Computed values

When an adatom of Cr on free-standing monolayer 2H-MoTe2 is calculated with r2SCAN+rVV10 (remark: the same atoms are lower as another defect; such values missed their lab check), the (+/0) thermodynamic transition level above the valence band edge is 0.61 eV, the (+/0) thermodynamic transition level below the conduction band edge is 0.57 eV and the (+1/0) charge transition level relative to the vacuum level is -4.47 eV.
When the reaction Si-O + H2O → Si-OH + H-O of one molecule with one Si-O bond in a-Si4O5N2 (state: product, site: one bond picked for low ETS, r = 1.65 Å, attacked Si coordination: 2 O + 2 N, leaving O coordination: 2 Si at 91° to the bond) is calculated with r2SCAN+rVV10 (remark: a learned potential made the glass), the r(Si_attacked–O_leaving) is 2.51 angstrom, the Si(attacked)–O(molecule) distance is 1.64 angstrom, the interatomic distance between the reacting molecule's O and the migrating H is 3.29 angstrom and the internuclear distance r from the migrating H to the leaving-group O is 0.97 angstrom.
We ran DFT-PBEsol on Be-alloyed rock-salt MgO containing 4 Be in place of Mg per 16 formula units (one quasi-random cell, (001) film clamped to the lattice of TiN, space group P1, pseudocubic axes a ≤ b) (remark: not checked against measurements; includes local shifts around the defects) and found that its mean Mg polar displacement along the a axis is 0.050 angstrom, its mean polar displacement Δ_Mg along b is 0.055 angstrom, its c component of the average Mg polar displacement is 0.070 angstrom and its polarization estimated from nominal ionic charges is 51.2 μC cm⁻².
When Cl on O's site in rutile SnO2 [P42/mnm] (with the pure elements as reservoirs) is calculated with rev-vdW-DF2 with HSE06 band edges (remark: not converged with the cell's size; not checked against measurements), the formation energy for EF in the middle of the band gap is 2.35 eV and the favoured charge state with the Fermi energy at the middle of the band gap is 1 e.
When N-doped amorphous Ga-Zn-O (one N_O, Ga:Zn = 1:1) (at an O position whose bonds measured 1.80 and 1.83 Å to Ga and 1.95 Å to Zn before the defect was introduced) is calculated with DD-PBE0 (remark: a learned potential made the glass; not checked against measurements, and a related check on crystals missed; one site in one model), the O vacancy filling energy relative to ½N2 (q = 0 empty, q = -1 filled, EF at the CBM, negative if exothermic) is -0.28 eV and the O vacancy filling energy relative to ½N2 (q = +2 empty, q = -1 filled, EF at the CBM, negative if exothermic) is -2.69 eV.
When Hf-doped wurtzite Al0.67Sc0.33N with Hf on 12.5% of cation sites and charge-compensating vacancies on 4.17% of cation sites (stress-free, Al24Sc16Hf6N48 SQS supercell, one configuration) is calculated with DFT-r2SCAN (remark: the same calculation in r2SCAN+rVV10 missed its lab check), the ε∞,⊥ is 5.33 and the ion-clamped dielectric constant parallel to c is 5.70.
We ran DD-PBE0 on HSE06 geometries on Si on C's site next to interstitial H in 4H-SiC [P63mc] (4H polytype, charge 0, spin 1/2, on the hexagonal site of C, about Cs symmetry, nucleus: Si with 1 H at 1.66 Å and 4 Si at 2.15 to 2.19 Å, part of the defect, 1.66 Å from the atom with the most spin) (remark: this charge is never the stable one; the isotropic part lacks core polarization) and found that its ²⁹Si Fermi contact term is -36.1 MHz and its ²⁹Si dipolar hyperfine coupling T (A∥ = a_iso + 2T) is -10.8 MHz.
When the step in which adsorbed CH3 and adsorbed O react to give adsorbed CH2 and adsorbed OH on Ru(0001) is calculated with harmonic transition-state theory on rev-vdW-DF2 (remark: this method missed its lab check on barriers), the base-10 logarithm of the per-site forward rate constant in s⁻¹ at 200 °C and unit coverages is -1.6, the base-10 logarithm of the per-site forward rate constant in s⁻¹ at 300 °C and unit coverages is 1.0, the base-10 logarithm of the per-site forward rate constant in s⁻¹ at 400 °C and unit coverages is 2.8 and the log10 of the site-normalized backward rate constant in s⁻¹ at unit coverages, 300 °C is 5.1.
When CH3N(C)CH2CH2NCH2* on Al/Ni-terminated NiAl(110) is calculated with rev-vdW-DF2, the net adsorbate charge (Bader partitioning of the electron density) is -1.69 e, the adsorption-induced work function shift Δφ for a surface area of 0.94 nm² per adsorbate is -1.30 eV and the highest adsorbate normal-mode frequency (harmonic approximation) is 3022 cm⁻¹.
We ran RPBE on r2SCAN+rVV10 geometries on Ru adatom on a free-standing 1T-TiS2 monolayer with a nearest-neighbour S divacancy across the layer, one vacancy in the top and one in the bottom face (remark: not checked against measurements; the empty opening is metastable) and found that its energy barrier for passing through the monolayer from the landing site is 0.94 eV.
We ran r2SCAN-D4//ωB97X-D3(BJ) on the gas-phase dissociative electron attachment e⁻ + MoCp(NH2) → MoCp⁻ + NH2 (remark: not checked against measurements) and found that its 0 K thermochemical limit for the reaction is 3.02 eV.
We ran DFT-HSE06 on Sn-substitutional Cd in freestanding ML 1T-SnS2 (remark: not checked against measurements) and found that its formation energy when neutral (from hcp Cd and α-Sn) is 1.77 eV.
When Zr(SH)⁺ → Zr⁺ + SH (gas phase) is calculated with ωB97M-V//ωB97X-D3(BJ) (remark: not checked against measurements; an atom's spin-orbit lowering may be too small), the reaction energy for dissociation at 0 K is 3.67 eV.
We ran transition-state theory on r2SCAN+rVV10 on the reaction Ga(CH3)3(g) → Ga(CH3)2* + CH3* (dissociative adsorption; Ga(CH3)2 goes to the Si rest atom and CH3 to the Si adatom) at an adatom and the nearest rest atom (bare Si and bare Si) on clean Si(111)-2×2 with adatoms (1.54 nm² cell) (remark: this method missed its lab check on barriers) and found that its lg(k/s⁻¹) for passage over the barrier from the adsorbed state at 400 °C is 11.5, its lg(k/s⁻¹) for passage over the barrier from the adsorbed state at 600 °C is 11.8, its lg(k/s⁻¹) for passage over the barrier from the adsorbed state at 800 °C is 12.0 and its lg(k/s⁻¹) for passage over the barrier from the adsorbed state at 1000 °C is 12.1.
We ran scalar-relativistic CCSD(T) on an isolated pair of neutral Lu and Au atoms (lowest electronic state found, head-on collision, by centre-of-mass energy) (remark: not checked against measurements) and found that its minimum interatomic separation R_min in a collision at 1 eV is 1.935 angstrom, its minimum interatomic separation R_min in a collision at 3 eV is 1.860 angstrom, its minimum interatomic separation R_min in a collision at 10 eV is 1.699 angstrom, its minimum interatomic separation R_min in a collision at 30 eV is 1.488 angstrom, its minimum interatomic separation R_min in a collision at 100 eV is 1.226 angstrom and its minimum interatomic separation R_min in a collision at 300 eV is 0.994 angstrom.
We ran DFT-PBEsol on the band of the rock of SiH3 bonded to O (2 modes per cell) at the reacting site before the step O-SiH3* + H2O → O-SiH2(OH)* + H2 (earlier: SiH3(NiPr2) binds at O-H and loses NiPr2 as HNiPr2) on α-cristobalite SiO2(101) with 4.9 single silanols per nm² (1.6 nm² cell) (remark: not checked against measurements) and found that its infrared band strength per cell for out-of-plane polarisation is 8.9 km/mol.
When the reaction 7/3 Al3Sc(s) + Al(C2H5)3(g) → 2 Al4C3(s) + 7/3 ScH2(s) + 31/6 H2(g) is calculated with RPBE//rev-vdW-DF2 (remark: this method missed its lab check, putting depositions too far uphill), the ΔE_elec of reaction is 1.66 eV, the reaction free energy at 200 °C with each gas at 1 bar is -1.27 eV, the reaction free energy at 300 °C with each gas at 1 bar is -1.56 eV and the reaction free energy at 400 °C with each gas at 1 bar is -1.87 eV.
When a free-standing Hf0.5Zr0.5O2 slab (parent phase: monoclinic P21/c, orientation: (010), cation layers: 6) (alternating Hf and Zr planes, 1 × (2 N substituted for 3 O) per 27 Å² cell on each surface) is calculated with r2SCAN+rVV10 (remark: not checked against measurements), the interlayer spacing between cation layers 1 and 2 (numbered from the surface with the higher vacuum level) is 2.459 angstrom, the interlayer spacing between cation layers 2 and 3 (numbered from the surface with the higher vacuum level) is 2.612 angstrom, the interlayer spacing between cation layers 3 and 4 (numbered from the surface with the higher vacuum level) is 2.602 angstrom, the interlayer spacing between cation layers 4 and 5 (numbered from the surface with the higher vacuum level) is 2.618 angstrom and the interlayer spacing between cation layers 5 and 6 (numbered from the surface with the higher vacuum level) is 2.148 angstrom.
When interstitial Cl in cubic Y2O3 [Ia-3] is calculated with r2SCAN with HSE06 band edges (remark: a lower state may be missing; the guest may have taken a host atom's site; a further charge may be stable), the most positive stable charge state is 1 e and the lowest thermodynamically stable charge state is -1 e.
When the reaction Ir(cyclo[C(CHCH3)CHCHCHCH])* → Ir* + cyclo[C(CHCH3)CHCHCHCH]* on Ir(211) is calculated with r2SCAN+rVV10//rev-vdW-DF2 (remark: the same calculation in rev-vdW-DF2 missed its lab check; the saddle has no imaginary mode on a rigid slab), the intrinsic activation energy of the surface step, from the adsorbed reactant is 1.04 eV.
When the reaction PH(NH2)(g) + e⁻ → P(NH2)(g) + H⁻(g) is calculated with B2GP-PLYP-D3(BJ)//ωB97X-D3(BJ) (remark: not checked against measurements; a structure keeps a stray imaginary mode; a ground state's spin is unsure), the 0 K thermochemical limit for the reaction is 2.64 eV.
When polar orthorhombic Hf0.5Zr0.5O2 (space group Pca2_1) with 12.5% of the cations replaced by Al and 12.5% by Nb (zero stress, single Hf12Zr12Al4Nb4O64 SQS, homogeneous polarization switching via the tetragonal phase) is calculated with HSE06 on r2SCAN+rVV10 geometries (remark: not checked against measurements; the tetragonal structure is distorted; the reversed state isn't stable), the kinetic barrier to reach the tetragonal polymorph is 6.4 meV per formula unit.
When polar orthorhombic (Pca21) HfO2 with Sr on 3.12% of the cation sites and compensating vacancies on 1.56% of the O sites ((111) film, +2% biaxial strain, Hf31SrO63 SQS cell, homogeneous polarization switching with polar and spacer layers interchanged) is calculated with DFT-r2SCAN (remark: not checked against measurements), the reaction energy of polarization switching, E_final − E_initial, without dopant rearrangement is 11.2 meV per formula unit and the switched charge density along c divided by two (Ps) is 42.8 μC cm⁻².
We ran r2SCAN+rVV10 on single Sn atom on freestanding pristine monolayer 1T-SnS2 (as adsorbed) (remark: this method missed its lab check) and found that its distance of the atom from the monolayer mid-plane is 3.13 angstrom.